Computed values

* the reaction CH2CHCCH2O* + O* → CHCHCCH2O* + OH* on Ru(10-11): harmonic transition-state theory on rev-vdW-DF2 (remark: this method missed its lab check on barriers) log10 of the forward rate constant in s⁻¹ (200 °C, per site at unit coverages) 1.1, log10 of the forward rate constant in s⁻¹ (300 °C, per site at unit coverages) 3.3, log10 of the forward rate constant in s⁻¹ (400 °C, per site at unit coverages) 4.8, log10 of the backward rate constant in s⁻¹ (300 °C, per site at unit coverages) 5.9
* reaction Ni(cyclo[C(CHCH3)CHCHCHCH])* → Ni* + cyclo[C(CHCH3)CHCHCHCH]* on Al/Ni-terminated NiAl(110) precovered with 2.1 I per nm², 0.94 nm² cell: harmonic transition-state theory on optB88-vdW//rev-vdW-DF2 (remark: the same calculation in rev-vdW-DF2 missed its lab check on clean surfaces' barriers; only an estimate, as no saddle converged) log10 of the forward rate constant in s⁻¹ (200 °C) -5.7, log10 of the forward rate constant in s⁻¹ (300 °C) -2.5, log10 of the forward rate constant in s⁻¹ (400 °C) -0.3, log10 of the backward rate constant in s⁻¹ (300 °C, per site at unit coverages) 4.0